Calculated properties

At the rev-vdW-DF2 level, CH3C(C)CHCC adsorbed on the Ru(0001) surface shows a shortest interfacial C–Ru bond, adsorbate C to surface Ru of 1.97 angstrom and a longest carbon-carbon bond length in the adsorbate of 1.51 angstrom.

According to HSE06, fluorine incorporated in place of oxygen in a low-density amorphous InGaZnO4 network (mass density 5.53 g/cm³) (at an O site originally bonded to Ga at 1.86 Å, Zn at 1.96 Å, In at 2.11 Å, Fermi level at the conduction band minimum, against ½F2 and ½O2) (remark: a learned potential made the glass; not checked against measurements; one site in one model; includes a lasting rearrangement of the glass) has a formation energy at charge -1 of -0.31 eV.

According to r²SCAN, an O atom (bonded to 4 In at 2.11 to 2.26 Å) in amorphous In-Ga-Zn oxide (In:Ga:Zn = 10:1:1) (defect-free, quenched sample 4) (remark: such values missed their lab check; a learned potential made the glass) has a ¹⁷O quadrupole coupling C_Q (eQV_zz/h) of 1.00 MHz and an EFG tensor asymmetry of 0.12.

According to LAK on r2SCAN geometries, an O atom (of a hydroxyl; neighbours Ga at 2.00 Å (which has 4 O), In at 2.28 Å (5 O), Zn at 2.37 Å (5 O); H at 0.974 Å; 0.97 Å from the defect) at interstitial H (charge +1; as a hydroxyl; nearest metals Ga at 2.4 Å, Zn at 2.8 Å, In at 2.8 Å, In at 3.4 Å and In at 3.5 Å) in amorphous oxide with a metal composition of In:Ga:Zn = 2:3:1 (remark: such values missed their lab check; a learned potential made the glass; the sign means little, as η is near 1) has a ¹⁷O quadrupole coupling C_Q (eQV_zz/h) of -6.17 MHz and an EFG tensor asymmetry of 0.80.

According to RPBE//rev-vdW-DF2, the reaction CH3NH* → CH3N* + H* on Al/Rh-terminated RhAl(110) has a reaction barrier measured from the adsorbed reactant of 0.91 eV.

According to ωB97X-D3(BJ), the exchange reaction Zn(CH3)2(g) + Si2H6(g) → ZnH(CH3)(g) + CH3SiH2SiH3(g) has a r_Zn–H (new bond in product 1) of 1.54 angstrom, a Zn–H Mayer bond order in the first product (new bond) of 0.94, a Hirshfeld charge q(Zn) in the first product of 0.41 e, a d(Si–C) of the new bond in the second product of 1.88 angstrom, a Mayer bond index for the Si-C bond formed in the second product of 1.11 and a Hirshfeld charge of the reaction-site Si atom in the second product of 0.23 e.

At the r2SCAN + transition-state theory with r2SCAN vibrations level, RhSi (#198) (stoichiometric crystal) (remark: this method missed its lab check on diffusion in compounds; a lower path may exist) shows a diffusion activation energy Q at 300 °C for net transport of entire formula units (not tracer diffusion) of 3.41 eV, a lg(D/(cm²/s)) for net, non-tracer transport of entire formula units, T = 100 °C of -45.8, a lg(D/(cm²/s)) for net, non-tracer transport of entire formula units, T = 300 °C of -29.7, a lg(D/(cm²/s)) for net, non-tracer transport of entire formula units, T = 400 °C of -25.2, a pre-exponential factor of the net-transport (non-tracer) diffusion coefficient of whole formula units of 2 cm²/s and an activation volume for net-transport (non-tracer) diffusion of whole formula units of 1.52 atomic volumes.

According to HISS, Co on Hf's site in HfZrO4 (Pc) (net spin 2 μB at charge +1 and 3 μB at charge 0, in a metastable form at charge 0) (remark: the same atoms are lower as another defect; a lower electronic state was found; such values missed their lab check) has an E_rel (q = +1, from the q = 0 geometry) of 1.18 eV, a Huang–Rhys S of the final charge state +1 after a vertical transition at the geometry of charge state 0 of 27, an effective phonon energy ħΩ in charge state +1, along the +1/0 configuration coordinate of 39 meV, an E_rel (q = 0, from the q = +1 geometry) of 1.37 eV, a Huang–Rhys S of the final charge state 0 after a vertical transition at the geometry of charge state +1 of 38 and an effective phonon energy ħΩ in charge state 0, along the +1/0 configuration coordinate of 32 meV.

According to ωB97M-V//ωB97X-D3(BJ), gaseous ZrCpCl3 (name: trichloro(cyclopentadienyl)zirconium) has a weight of Zr-centered 4d orbitals in the relaxed anion's excess-electron orbital of 64 %, a weight of Cl-centered 3p orbitals in the relaxed anion's excess-electron orbital of 14 %, a weight of C-centered 2p orbitals in the relaxed anion's excess-electron orbital of 13 %, a portion of the geometry-optimised anion's extra-electron orbital falling outside the shells occupied in the free atoms of 8 % and an rms radius of the anion orbital holding the extra electron after geometry relaxation of 1.8 angstrom.

At the r2SCAN+rVV10 level, a top Hf atom (originally bonded to 5 O) carrying 2 CF3COO (the surface has 2 H on its O atoms) on bare amorphous HfO2 (1.19 nm² cell) (remark: a state may be metastable; one patch of a glass that a learned potential made) shows a Hf Bader charge of 2.77 e, a total net charge on the ligands (Bader) of -1.60 e, an outward atomic displacement of Hf of 0.25 angstrom, a d_min(Hf–surface) of 2.07 angstrom and a number of unbroken bonds between the Hf atom and the surface of 5.

At the HSE06 level, near-interface regular oxygen atom, a-Al2O3 on a-InGaZnO4 (2.0 Å into the amorphous Al2O3 from interface 2, total charge +1, reaction: O-H → H on another O, sought towards the channel's middle) (remark: one path at one site in one model; not checked against measurements) shows an activation barrier in the forward direction of 0.39 eV, an activation energy for the reverse reaction, E_a,r of 0.21 eV and a reaction energy of 0.18 eV.

At the CCSD(T)//ωB97X-D3(BJ) level, the gas-phase ion-pair formation e⁻ + InMe(tBu) → InMe⁻ + tBu⁺ + e⁻ (remark: not checked against measurements) shows a 0 K thermochemical limit for the reaction of 7.34 eV.

According to scalar-relativistic LDA, an isolated neutral K–K atom pair (lowest electronic state found, head-on collision, by centre-of-mass energy) (remark: not checked against measurements) has an apsis of the collision at 1000 eV of 0.4673 angstrom and an apsis of the collision at 3000 eV of 0.3031 angstrom.

At the HSE06 on r2SCAN geometries level, an O atom (bonded to 3 In; 3.55 Å from the defect) at interstitial H (charge -1; as H on metal; nearest metals In at 1.7 Å, Zn at 2.4 Å, Zn at 2.4 Å, Zn at 2.5 Å and In at 2.8 Å) in amorphous oxide with a metal composition of In:Ga:Zn = 3:1:2 (remark: such values missed their lab check; a learned potential made the glass; usually not the lowest form at this charge) shows a ¹⁷O quadrupole coupling C_Q (eQV_zz/h) of 6.62 MHz.

According to scalar-relativistic ωB97M-V, an isolated Sn⁰–Hg⁰ atom pair (lowest electronic state found, relative to the separate atoms) (remark: not checked against measurements) has an interaction energy ΔE_int at 0.4 Å of 8679.1 eV, an interaction energy ΔE_int at 0.45 Å of 6062.3 eV, an interaction energy ΔE_int at 0.5 Å of 4386.0 eV, an interaction energy ΔE_int at 0.6 Å of 2464.9 eV, an interaction energy ΔE_int at 0.7 Å of 1428.1 eV and an interaction energy ΔE_int at 0.8 Å of 851.1 eV.

According to ωB97M-V//r2SCAN+rVV10 with a CCSD(T) cluster correction, the etch step (*O)Si(CH3)3 + HBr(g) → (*O)SiBr(CH3)2 + CH4(g) (HBr replacing CH3) on α-cristobalite SiO2(101) with 2.4 OSiMe3 and 2.4 OH per nm² (1.63 nm² cell) (remark: not checked against measurements) has an adsorption energy of the reactant in the initial state, negative when bound of -0.36 eV, an overall reaction energy, separated reactants to separated products of -1.10 eV, an E(adsorbed products) − E(separated reactants) of -1.34 eV and an E_des of the gaseous product of 0.24 eV.

At the r2SCAN-D4//ωB97X-D3(BJ) level, dissociative ionization of gaseous Co(CO)3(NO) to Co(CO)3⁺ + NO + 2e⁻ by electron impact (remark: not checked against measurements) shows a 0 K thermochemical limit for the reaction of 10.43 eV.

According to ωB97M-V//ωB97X-D3(BJ), the gas-phase dissociation guan → (CH3)2NCNCH(CH3)2 + NiPr (parent molecule: the neutral radical of the N,N'-diisopropyl-2-dimethylamidoguanidinato ligand) (remark: not checked against measurements) has a dissociation energy at 0 K of 3.32 eV.

At the ωB97M-V/C-PCM//B3LYP-D4 level, hydrolytic Si–O bond scission in water for the SiH3–OSiH3 cluster model of hydrogen silsesquioxane (HSQ) (3 further explicit waters, in pure water, associative path) (remark: this method missed its lab check; the change with temperature is unreliable) shows a log₁₀(k_TST/s⁻¹) per bond (pure H₂O, 80 °C) of -2.7 and a log₁₀(k_TST/s⁻¹) per bond (pure H₂O, 160 °C) of -1.4.

At the scalar-relativistic r2SCAN level, an isolated S⁰–Co⁰ atom pair (lowest electronic state found) shows a HOMO energy at 0.2 Å of -4.07 eV, a HOMO energy at 0.25 Å of -4.03 eV, a HOMO energy at 0.3 Å of -3.38 eV, a HOMO energy at 0.35 Å of -1.78 eV, a HOMO energy at 0.4 Å of -4.24 eV and a HOMO energy at 0.45 Å of -5.28 eV.

At the r²SCAN level, Ti interstitial at the Lomer dislocation in Si (#227) (Burgers vector 1/2⟨110⟩, line along ⟨110⟩, glide plane (001), core structure: 5/7 ring, one defect per 15.4 Å of line) (remark: the crystal between the cell's cores is strongly sheared) shows a nearest-neighbor distance of Ti in bulk, q = +1 of 2.47 angstrom, a Löwdin charge of Ti in the bulk, charge state +1 of 0.51 e and a Hirshfeld μ(Ti), bulk site, charge state +1 of 1.41 μB.

At the r2SCAN ΔSCF on r2SCAN+rVV10 geometries level, a C atom (bonded to 3 H and Si; one of 3 alike) of intact adsorbed SiMe3(NMe2) on adsorbate-free cubic-phase TaN(100) with structural distortion (coverage 0.65 per nm²) (remark: not checked against measurements; the thin slab distorts; the surface is metastable, as it has a lower form; the slab is probably too thin, so it may be 0.4 eV off; at best metastable, as a reacted form is lower) shows a ΔBE_initial(C 1s) vs. C bonded to 3 H and Si in Me3SiNMe2(g), with Φ of the adsorbate-free surface added of 1.40 eV.

According to PBE0-D3(BJ), the gas-phase reaction [Ca(NMe2)2]2 → 2 Ca(NMe2)2 (remark: not checked against measurements) has a ΔH_298K of dissociation of 265.6 kJ mol⁻¹ and an entropy of reaction at 298 K and 1 bar of 188 J/(mol K).

According to HSE06 ΔSCF on r2SCAN geometries, an O atom (neighbours Zn at 1.92 Å (which has 4 O), In at 2.15 Å (6 O), In at 2.18 Å (6 O), In at 2.26 Å (6 O)) in In-Zn-O in the amorphous phase (In:Zn at. ratio 1:1) (defect-free, quenched sample 4) (remark: not checked against measurements; a learned potential made the glass) has an O 1s core-level binding energy shift relative to the O average in the defect-free film of -0.36 eV.

At the HISS level, a dangling bond on an N atom bonded to two Si, near the Si3N4–Si(001) interface (4.2 Å into the amorphous Si3N4 from interface 2) (remark: one site in one model; one charge is only metastable; the same calculation in HSE06 missed its lab check) shows an E(+1/0) − E_V, with E_V of Si of -1.26 eV.

At the HSE06 (relaxed in HSE06) level, missing oxygen atom in amorphous Ga-Zn oxide with an Ga-to-Zn atomic ratio of 1:1 (32 sampled sites that can trap electrons, Fermi level at the conduction band minimum) (remark: a learned potential made the glass; not checked against measurements) shows a percentage of sites whose stable charge state is 0 of 88 % and a percentage of sites whose stable charge state is +2 of 12 %.

At the rev-vdW-DF2 level, the reaction Ir(MeCp)(chd)* → Ir(cyclo[C(CH2)CHCHCHCH])(chd)* + H* on Ir(211) (chd: 1,3-cyclohexadiene) (remark: this method puts whole depositions too far uphill; a pose with a barely broken bond is lower) shows a reaction energy E_rxn, non-interacting separate adsorbates of -1.13 eV.

According to LAK + Landauer transport, Si substituting for Al at the Σ3 (112)[1-10] symmetric tilt grain boundary in L12 Al3Sc (1.22 solute atoms per nm²) (remark: the same calculation in r2SCAN missed its lab check on pure metals' clean boundaries; may not be converged) has a ΔRA relative to the clean boundary of -0.030 fΩ m², a RA of 1.75 fΩ m², a mean electron reflectivity of 49.5 % and an area-normalised Landauer conductance, G/A of 0.2834 ×10¹⁵ S/m².

At the ωB97M-V//ωB97X-D3(BJ) level, the gas-phase dissociative ionization e⁻ + AlCl(OtBu) → Al(OtBu) + Cl⁺ + 2 e⁻ (remark: not checked against measurements) shows a 0 K thermochemical limit for the reaction of 15.82 eV.

At the r2SCAN+rVV10 level, Hf(OEt)4 adsorbed on bare β-Mo2N(001) (coverage 0.69 per nm², intact) (remark: the surface is metastable, as it has a lower form) shows a surface preparation energy (distortion to the adsorption geometry) of 0.52 eV, a deformation energy of the adsorbate of 3.05 eV, an interaction energy between the distorted adsorbate and distorted surface of -8.14 eV and an E_c^nl contribution to E_ads of -1.34 eV.

At the CCSD(T)//ωB97X-D3(BJ) level, the gas-phase dissociative ionization e⁻ + MgClI → MgI⁺ + Cl + 2 e⁻ (remark: not checked against measurements) shows a 0 K thermochemical limit for the reaction of 12.13 eV.

At the harmonic transition-state theory on rev-vdW-DF2 level, the bond scission of adsorbed CH3C(CH2)NH that gives CH3C(CH2)N* and H* on copper (111) (remark: this method missed its lab check on barriers) shows a lg(k_fwd/s⁻¹) at 200 °C of -2.9, a lg(k_fwd/s⁻¹) at 300 °C of -0.1, a lg(k_fwd/s⁻¹) at 400 °C of 1.8 and a log10 of the reverse rate constant in s⁻¹ at 300 °C, per site at unit coverages of 4.2.